DFT results

We ran LAK on r2SCAN geometries on an In atom (bonded to 5 O; 3.60 Å from the defect) at an O vacancy holding one H (charge +1; as H on metal; the missing O was bonded to 1 In, 2 Ga and 1 Zn; nearest metals Ga at 1.8 Å, Zn at 2.0 Å, Ga at 2.3 Å, In at 2.6 Å and In at 3.3 Å) in amorphous In-Ga-Zn oxide (In:Ga:Zn = 2:1:3) (remark: such values missed their lab check, which had only other elements; a learned potential made the glass) and found that its nuclear quadrupole interaction constant C_Q(¹¹⁵In) is 238 MHz. We ran r2SCAN+rVV10 on the reaction Si-N + HF → Si-F + H-N of one molecule with one Si-N bond in hydrogenated amorphous silicon nitride (SiN:H) with 20% H (modelled as Si44N62H26) (mean over 3 typical bonds) (remark: this method missed its lab check on reaction energies; the glass is a bond-switching model; many such bonds gave no path; at some sites the attacked bond doesn't fully break) and found that its energy of the product minus that of the free molecule plus the empty glass is 0.33 eV. When Rh(211) with adsorbed CH3F is calculated with r2SCAN+rVV10//rev-vdW-DF2 (remark: the same calculation in rev-vdW-DF2 missed its lab check on binding energies; the slab's lower magnetic state isn't used), the ΔG of adsorption at 200 °C and a pressure of 10 Pa, harmonic adsorbate model is 0.52 eV, the ΔG of adsorption at 300 °C and a pressure of 10 Pa, harmonic adsorbate model is 0.71 eV and the ΔG of adsorption at 400 °C and a pressure of 10 Pa, harmonic adsorbate model is 0.91 eV. When gaseous BHFCl⁺ (doublet, cation of: chlorofluoroborane) is calculated with ωB97X-D3(BJ), the harmonic frequency 1 of 6 (lowest to highest) is 334 1/cm, the harmonic frequency 2 of 6 (lowest to highest) is 588 1/cm, the harmonic frequency 3 of 6 (lowest to highest) is 606 1/cm, the harmonic frequency 4 of 6 (lowest to highest) is 848 1/cm, the harmonic frequency 5 of 6 (lowest to highest) is 1520 1/cm and the harmonic frequency 6 of 6 (lowest to highest) is 1960 1/cm. When the Σ83 [1-10](119) symmetric tilt GB in FCC Au is calculated with PBEsol (remark: the same calculation in r2SCAN missed its lab check; a lower structure may exist; may depend on the cell's size), the σ_GB (grain boundary energy) is 0.396 J/m². We ran r2SCAN + Landauer transport on interstitial C at the (8 -9 1 5)/(4 -3 -1 -15) asymmetric grain boundary (86°) of hcp Ru (site ranked 26 of 84 from the most stable by a learned potential, 0.97 solute atoms per nm²) (remark: this method missed its lab check on pure metals' clean boundaries) and found that its added area-specific resistance vs. the undoped boundary is -0.013 fΩ m², its resistance–area product (RA) is 0.801 fΩ m², its mean electron reflection probability for incidence from the (8 -9 1 5) grain is 53.8 %, its mean electron reflection probability for incidence from the (4 -3 -1 -15) grain is 59.8 % and its Landauer conductance divided by cross-sectional area is 0.7090 ×10¹⁵ S/m². We ran HSE06 on Be-doped wurtzite ZnO with Be on 33.3% of cation sites (stress-free, one quasi-random Zn32Be16O48 cell, single domain) (remark: not checked against measurements) and found that its piezoelectric stress constant e33 is 0.90 C/m², its piezoelectric stress constant e31 is -0.62 C/m², its piezoelectric stress constant e15 is -0.33 C/m² and its piezoelectric stress constant e31,f of a clamped thin film is -0.99 C/m². When the reaction SiH2Cl2(g) → SiHCl2* + H* (dissociative adsorption) at the two atoms of one dimer (bare Si and bare Si) on clean Si(001)-2×1, strained by +1.5% in its plane (2.44 nm² cell) is calculated with transition-state theory on r2SCAN+rVV10 (remark: this method missed its lab check on barriers), the log10 of the rate constant in s⁻¹ from the adsorbed state at 800 °C is 11.6 and the log10 of the rate constant in s⁻¹ from the adsorbed state at 1000 °C is 11.6. When an O vacancy near the interface of orthorhombic Hf0.5Zr0.5O2(100) on amorphous SiO2 (0.6 Å into the amorphous SiO2 from interface 1, at a site bonded to 1 Hf + 1 Si) is calculated with HISS (remark: one site in one model; a metastable level in HSE06; the same calculation in HSE06 missed its lab check), the E(+1/0) − E_v, orthorhombic Hf0.5Zr0.5O2 is 3.52 eV. When the reaction Mo(N(CH3)2)4* → Mo(CH3NCH2)(N(CH3)2)3* + H* on Mo(110) precovered with 3.4 N(CH3)2 per nm² (1.75 nm² cell) is calculated with rev-vdW-DF2 (remark: the barrier may be too low, as DFT didn't follow the whole path), the TS C···H distance (bond cleavage) is 1.48 Å, the magnitude of the imaginary frequency at the transition state in the rigid-slab approximation is 864 1/cm, the net atomic Bader charges summed over the adsorbate in the transition state is -1.15 e and the ΔZPE‡ (forward) is -0.14 eV. When a free-standing (111) slab of nonpolar orthorhombic (Pbcn) HfO2 with 5 cation layers (indexed on a 4.9 × 5.7 × 5.2 Å cell, at -1.5% biaxial strain, bare) is calculated with PBEsol on r2SCAN+rVV10 geometries (remark: not checked against measurements), the ΔE_bulk of the parent crystal at the same strain vs. the strain-free m-phase (P21/c) is 150.3 meV per cation. When dissociative electron ionisation of an isolated MoO2(NH2) molecule into MoO2⁺, neutral NH2 and 2 outgoing electrons is calculated with ωB97M-V//ωB97X-D3(BJ) (remark: not checked against measurements), the thermodynamic threshold energy at 0 K is 12.82 eV. When a Mg-on-Si substitution in α-quartz silica (net spin 0 μB at charge 0 and 1 μB at charge -1) is calculated with HISS (remark: it has rearranged away from the named sites; this method missed its lab check), the (1−/0) charge transition level above the VBM is 2.77 eV and the (1−/0) charge transition level below the CBM is 6.20 eV. When an O atom (bonded to H and C) of gaseous isopropanol (iPrOH) (isolated molecule) is calculated with HSE06 ΔSCF on r2SCAN+rVV10 geometries, the O 1s binding energy (referenced to the vacuum level, calibrated to one measured line) is 538.49 eV and the O 1s core-level shift with respect to O bound to 2 H atoms in gaseous H2O is -1.41 eV. We ran r2SCAN+rVV10 with HSE06 band edges on a Cr interstitial defect in alpha-germanium telluride (with the pure elements as reservoirs) (remark: a lower state may be missing; not checked against measurements) and found that its defect formation energy E^f for a mid-gap Fermi level is 1.14 eV and its ground-state defect charge for E_F − E_V = E_g/2 is 1 e. We ran HSE06 on a N–vacancy defect pair (N_C–Va_C) in 3C-silicon carbide (in its lowest form at each charge) (remark: not checked against measurements) and found that its change in defect formation energy at -1.5% volumetric strain under hydrostatic deformation, charge state -1, Fermi level at the VBM is -47 meV, its change in defect formation energy at +1.5% volumetric strain under hydrostatic deformation, charge state -1, Fermi level at the VBM is 33 meV, its E_form(ε = -1%) − E_form(ε = 0), uniaxial σ ∥ [110], q = -1, E_F = E_V, lowest-energy orientation is -254 meV and its E_form(ε = +1%) − E_form(ε = 0), uniaxial σ ∥ [110], q = -1, E_F = E_V, lowest-energy orientation is -150 meV. We ran binary-encounter-Bethe (BEB) theory on Hartree-Fock orbitals with an ωB97M-V threshold on gaseous SiHFClI (name: chlorofluoroiodosilane) (remark: not checked against measurements) and found that its electron collisional ionisation rate coefficient in a Maxwellian plasma with kT_e = 2 eV is 3.6e-16 m³/s, its electron collisional ionisation rate coefficient in a Maxwellian plasma with kT_e = 3 eV is 2.9e-15 m³/s, its electron collisional ionisation rate coefficient in a Maxwellian plasma with kT_e = 5 eV is 1.8e-14 m³/s and its electron collisional ionisation rate coefficient in a Maxwellian plasma with kT_e = 10 eV is 8.7e-14 m³/s. We ran harmonic transition-state theory on rev-vdW-DF2 on splitting of chemisorbed SiH2N(CH3)2 into adsorbed SiHN(CH3)2 and a hydrogen adatom on Si-terminated MoSi2(112) with the tetragonal structure (remark: this method missed its lab check on barriers; the surface itself rearranges) and found that its log10 of the site-normalized backward rate constant in s⁻¹ at unit coverages, 300 °C is 6.4. When interstitial Cl in amorphous In-Ga-Zn-O with an In:Ga:Zn atomic ratio of 1:1:2 (at a site where it rests at charge -1 as a chloride ion, with Cl bonded to In at 2.59 Å, Zn at 2.71 Å, In at 2.90 Å, Fermi level at the conduction band minimum, against ½Cl2) is calculated with DD-PBE0 (remark: a learned potential made the glass; not checked against measurements; one site in one model), the defect formation energy E^f[X^q] for q = -1 is -1.69 eV. When SiCl2 adsorbed on Ni-terminated δ-Ni2Si(100) (axes b < a < c) is calculated with r2SCAN+rVV10//rev-vdW-DF2 (remark: the same calculation in rev-vdW-DF2 missed its lab check on binding energies), the ΔG of adsorption at 200 °C and a pressure of 10 Pa, harmonic adsorbate model is -1.89 eV, the ΔG of adsorption at 300 °C and a pressure of 10 Pa, harmonic adsorbate model is -1.63 eV and the ΔG of adsorption at 400 °C and a pressure of 10 Pa, harmonic adsorbate model is -1.37 eV. When a neutral B atom on Ge's site in Cl-terminated Ge(001)-(2×1) (1.28 nm² cell) is calculated with rev-vdW-DF2//r2SCAN+rVV10 (remark: r2SCAN+rVV10 missed its lab check), the segregation energy to the first (top) atomic layer from the 9th (negative = energetically favored) is -0.08 eV, the ΔE_seg (L9 → L2), <0 favourable is -0.03 eV, the third-layer segregation energy between the dimer rows, referenced to the ninth layer, negative if favourable is 0.20 eV, the segregation energy to the 3rd atomic layer from the 9th, under a dimer row (negative = energetically favored) is -0.01 eV, the E_seg, 9th → 4th layer, between dimer rows (negative if favorable) is 0.16 eV and the segregation energy from the ninth to the fourth atomic layer (under a dimer row), negative if favourable is -0.10 eV. When a vacant O site in α-alumina (net spin 1 μB at charge +1 and 0 μB at charge 0) is calculated with HISS (remark: this method missed its lab check), the (0/1+) charge transition level above the VBM is 4.83 eV and the (0/1+) charge transition level below the CBM is 4.62 eV. When the P + Lu system (two neutral atoms in free space) (lowest electronic state found, positive if the Lu end is positive) is calculated with scalar-relativistic r2SCAN, the μ(R = 0.25 Å) is 2.39 D, the μ(R = 0.3 Å) is 0.95 D, the μ(R = 0.35 Å) is -0.22 D, the μ(R = 0.4 Å) is 2.05 D, the μ(R = 0.45 Å) is 0.02 D and the μ(R = 0.5 Å) is 1.69 D. We ran harmonic transition-state theory on RPBE//rev-vdW-DF2 on NCCHO* → CHCN* + O* on Cu(111) (remark: the reactant is unbound in this method, so this means little) and found that its log10(k_1/s⁻¹), forward step, T = 200 °C is -2.8, its log10(k_1/s⁻¹), forward step, T = 300 °C is -0.1 and its log10(k_1/s⁻¹), forward step, T = 400 °C is 1.7. We ran PBEsol ΔSCF on r2SCAN geometries on Si on Ge's site next to a vacancy of O in rutile GeO2 (space group P42/mnm) (charge 0, atom: Si with 5 O at 1.67 to 1.76 Å, part of the defect) (remark: such values missed their lab check; the frozen core may make Si's shifts 10 to 20% too large) and found that its Si 2p XPS chemical shift vs. Si on the Ge site (q = 0) is 0.03 eV. We ran RPBE on off-center O on the Si site in cubic nickel disilicide (space group Fm-3m, No. 225) (remark: not checked against measurements; the real crystal may never be dilute in its defects) and found that its formation energy relative to the most stable O site in the extreme Ni-rich limit, where a native defect has zero formation energy is 0.09 eV, its formation energy relative to the most stable O site in the extreme Si-rich limit, where a native defect has zero formation energy is 1.67 eV and its formation energy above that of the most favorable O site, for chemical potentials at the middle of their allowed range is 0.68 eV. We ran harmonic transition-state theory on rev-vdW-DF2 on AlH(CH3)Cl* → Al(CH3)Cl* + H* on Al/Ir-terminated IrAl(110) (remark: this method missed its lab check on barriers; no saddle was found on the path) and found that its log10 of the site-normalized backward rate constant in s⁻¹ at unit coverages, 300 °C is 11.7 and its log10 of the reactive sticking coefficient at 300 °C is 0.0. When a Pd-on-Ti substitution in C54 titanium disilicide is calculated with r²SCAN (remark: not checked against measurements), the lowest eigenvalue of the elastic dipole tensor (positive for lattice expansion) is -3.3 eV, the median of the three elastic dipole tensor eigenvalues (positive when the crystal tends to expand) is -0.5 eV and the maximum eigenvalue of the elastic dipole tensor P_ij (positive = expansive) is 2.0 eV. We ran PBE0-D3(BJ) on the gas-phase reaction PMe3 → PMe2 + Me and found that its P-C bond distance to the departing ligand in the reactant complex is 1.839 Å, its summed Wiberg-Mayer bond order to the departing ligand is 0.98, its relaxed force constant of the dissociating bond is 291 N/m, its Q_Bader(L), L = leaving ligand, reactant geometry is -0.52 e and its D_e to unrelaxed fragments is 352 kJ mol⁻¹. We ran RPBE//r2SCAN+rVV10 on the reaction SiHCl3(g) → SiHCl2* + Cl* (dissociative adsorption; SiHCl2 goes to the Ge atom and Cl to the Si atom) at the two atoms of one dimer (bare Si and bare Ge) on otherwise H-covered Si(001)-2×1 (2.36 nm² cell) (remark: r2SCAN+rVV10 missed its lab check on barriers) and found that its activation energy from the adsorbed state is 0.35 eV, its transition-state energy relative to the separated reactants is 0.51 eV, its backward reaction barrier is 1.73 eV and its overall kinetic barrier (largest cumulative energy climb between any state and a later one) is 0.51 eV. When AlB2-type CaGa2 (r2SCAN structure) is calculated with HSE06 + Boltzmann transport with a constant mean free path (remark: the same calculation in r2SCAN missed its lab check; the lattice has imaginary phonons at 295 K in one or more functionals; a component's sign depends on the scattering that is assumed), the low-field Hall coefficient R_0 for H ∥ a at T = 295 K is 0.247 ×10⁻¹⁰ m³/C, the low-field ordinary R_H (295 K, H ∥ c) is 8.61 ×10⁻¹⁰ m³/C and the direction-averaged ordinary low-field Hall coefficient R_H at 295 K (negative for electrons) is 3.04 ×10⁻¹⁰ m³/C. When the gas-phase reaction Al(N(CH3)2)2(CH3) → Al(N(CH3)2)(CH3) + N(CH3)2 is calculated with a collision-limit estimate on r2SCAN-D4//PBE0-D3(BJ) with Lindemann falloff (remark: not checked against measurements), the upper bound on the rate constant as log10(k/s⁻¹), 300 °C, 100 Pa N2 is -12.3.